Computed values

crystal & system & functional & remark & result \\
\hline
CH$_{3}$CH$_{2}$CH$_{3}$* on Pt(111) & - & optB88-vdW//rev-vdW-DF2 & the same calculation in rev-vdW-DF2 missed its lab check & adsorption energy (negative if bound) -0.51 eV; formation energy (against CH4(g) and H2(g)) 0.83 eV \\
CO adsorbed on Si-terminated MnP-type RhSi(011) (axes b < a < c) precovered with 3.8 Cl per nm² & 1.58 nm² cell & optB88-vdW//rev-vdW-DF2 & the same calculation in rev-vdW-DF2 missed its lab check on clean surfaces & adsorption energy (negative if bound) -1.37 eV; change in adsorption energy from the clean surface (positive if weaker) -0.13 eV \\
acetic acid adsorbed on Ge(111), with one H on each top Ge atom & coverage 0.80 per nm², intact & rev-vdW-DF2//r²SCAN+rVV10 & not checked against measurements & adsorption energy (negative if bound) -0.21 eV \\
AlEt3 adsorbed on hydroxylated bixbyite Y2O3(111), with 3.1 bridging OH per nm² & adsorbed without dissociation, 0.52/nm² & RPBE-D3//r²SCAN+rVV10 & not checked against measurements; counts from the monomer, though the vapour can be largely dimers & adsorption energy (negative if bound) -2.45 eV \\
CO on clean anatase TiO$_{2}$(001) & adsorbed without dissociation, 0.78/nm² & HSE06-D3//r²SCAN+rVV10 & the real surface's reconstruction is left out; the surface is metastable, as it has a lower form; a bond of the surface opens & adsorption energy (negative if bound) -1.63 eV \\
CHF$_{3}$ adsorbed on Si$_{0.5}$Ge$_{0.5}$(100) with OH on the Si and H on the Ge of each dimer, on alternate sides of the row & adsorbed without dissociation, 0.82/nm² & ωB97M-V//r²SCAN+rVV10 & not checked against measurements; one random arrangement of the alloy & adsorption energy (negative if bound) -0.37 eV \\
aniline adsorbed on hydroxylated α-Al2O3(1-102), with 4.1 terminal OH and 4.1 bridging OH per nm² & adsorbed without dissociation, 0.82/nm² & HSE06-D3//r²SCAN+rVV10 & not checked against measurements & adsorption energy (negative if bound) -2.13 eV \\
Co(EtCp)2 adsorbed on Si-terminated CoSi2(111) precovered with 5.4 Cl per nm² & 1.49 nm² of surface per periodic cell & RPBE//rev-vdW-DF2 & the same calculation in rev-vdW-DF2 missed its lab check on clean surfaces; includes a transfer of charge that depends on the cell, and is probably overstated & adsorption energy (negative if bound) -1.55 eV; change in adsorption energy from the clean surface (positive if weaker) -0.98 eV \\
Rh(MeCp)(chd) adsorbed on Rh(111) precovered with 10.2 H per nm² & 1.57 nm² cell, chd: 1,3-cyclohexadiene & r²SCAN+rVV10//rev-vdW-DF2 & the same calculation in rev-vdW-DF2 missed its lab check on clean surfaces; the slab's lower magnetic state isn't used & adsorption energy (negative if bound) -1.61 eV; change in adsorption energy from the clean surface (positive if weaker) 0.12 eV \\
HBr(ads) on bare monoclinic-phase WO$_{3}$(001) & adsorbed without dissociation, 0.92/nm² & rev-vdW-DF2//r²SCAN+rVV10 & not checked against measurements; at best metastable, as a reacted form is lower in r2SCAN+rVV10 & adsorption energy (negative if bound) -0.52 eV \\
SiH3CH3 adsorbed on Si-terminated C54-TiSi2(111) precovered with 17.6 Ti per nm² & 1.36 nm² cell & optB88-vdW//rev-vdW-DF2 & the same calculation in rev-vdW-DF2 missed its lab check on clean surfaces; the program warned about an electronic state; an adsorbed state may be short-lived; it may split as it lands & adsorption energy (negative if bound) -2.12 eV \\
TiCpCl3 adsorbed on Al-terminated Al3Ti(110) precovered with 8.6 Cl per nm² & 1.4 nm² of surface per periodic cell & RPBE//rev-vdW-DF2 & the same calculation in rev-vdW-DF2 missed its lab check on clean surfaces; the surface itself rearranges; an adsorbed state may be short-lived; may include a further rebuilding of the surface; the layer is metastable & adsorption energy (negative if bound) 0.68 eV \\
CH$_{3}$ on Co/Si-terminated CoSi(100) + 0.6 iPr-dad/nm² precoverage & 1.56 nm² cell, iPr-dad: 1,4-diisopropyl-1,4-diazabutadiene & RPBE//rev-vdW-DF2 & the same calculation in rev-vdW-DF2 missed its lab check on clean surfaces & adsorption energy (negative if bound) -1.74 eV \\
SiMe4 adsorbed on GaN(0001), with NH2 on three in four of the top Ga atoms and NH3 on the rest & adsorbed without dissociation, 0.95/nm² & HSE06-D3//r²SCAN+rVV10 & not checked against measurements; the slab has an unscreened polarization field & adsorption energy (negative if bound) -0.40 eV \\
SiH$_{2}$Cl$_{2}$ adsorbed on GaAs(100)-(2×2), ending in As dimers with one H each & adsorbed without dissociation, 0.78/nm² & ωB97M-V//r²SCAN+rVV10 & not checked against measurements & adsorption energy (negative if bound) -0.51 eV \\
EtSH adsorbed on bare β-Si3N4(10-10) & coverage 0.76 per nm², intact & RPBE-D3//r²SCAN+rVV10 & not checked against measurements & adsorption energy (negative if bound) -1.71 eV \\
atomic Cl on Al–Co-terminated CoAl(110) in the presence of 6.6 preadsorbed Cl per nm² & 0.91 nm² of surface per periodic cell & r²SCAN+rVV10//rev-vdW-DF2 & the same calculation in rev-vdW-DF2 missed its lab check on clean surfaces; the slab's lower magnetic state isn't used & adsorption energy (negative if bound) -2.90 eV; change in adsorption energy from the clean surface (positive if weaker) 1.09 eV \\
HCl adsorbed on Si-terminated NbSi2(10-12) precovered with 13.7 F per nm² & 1.53 nm² cell & RPBE//rev-vdW-DF2 & the same calculation in rev-vdW-DF2 missed its lab check on clean surfaces; the surface itself rearranges; may include a further rebuilding of the surface & adsorption energy (negative if bound) 0.05 eV; change in adsorption energy from the clean surface (positive if weaker) 0.03 eV \\
Ru(EtCp)2 adsorbed on hydroxylated wurtzite ZnO(0001), with 5.6 bridging OH per nm² & adsorbed without dissociation, 0.92/nm² & RPBE-D3//r²SCAN+rVV10 & not checked against measurements; the slab has an unscreened polarization field & adsorption energy (negative if bound) -1.22 eV \\
Si$_{2}$Cl$_{6}$ on Si-precovered (15.6 nm⁻²), Si-terminated NiSi$_{2}$(111) & 1.15 nm² of surface per periodic cell & optB88-vdW//rev-vdW-DF2 & the same calculation in rev-vdW-DF2 missed its lab check on clean surfaces & adsorption energy (negative if bound) -0.60 eV; change in adsorption energy from the clean surface (positive if weaker) 0.05 eV \\
CH$_{3}$CH$_{2}$OH adsorbed on a Ru(0001) slab already carrying 1.9 chd per nm² & 1.59 nm² cell, chd: 1,3-cyclohexadiene & optB88-vdW//rev-vdW-DF2 & the same calculation in rev-vdW-DF2 missed its lab check on clean surfaces & adsorption energy (negative if bound) -0.83 eV \\
NiCl$_{2}$ on Al/Ni-terminated NiAl(110) with 12.8 preadsorbed H atoms/nm² & 0.94 nm² of surface per periodic cell & rev-vdW-DF2 & this method missed its lab check on clean surfaces; the layer rearranges into a higher form than its reference, and a lower one may exist & adsorption energy (negative if bound) -3.06 eV; change in adsorption energy from the clean surface (positive if weaker) 0.03 eV \\
aniline adsorbed on diamond(111), with one H on each top C atom & adsorbed without dissociation, 1.14/nm² & ωB97M-V//r²SCAN+rVV10 & not checked against measurements & adsorption energy (negative if bound) -0.64 eV \\
Ir(EtCp)(cod) adsorbed on Ir(100) & cod: 1,5-cyclooctadiene & rev-vdW-DF2 & this method missed its lab check & adsorption energy (negative if bound) -1.81 eV; formation energy (against Ir(s), CH4(g) and H2(g)) 13.59 eV \\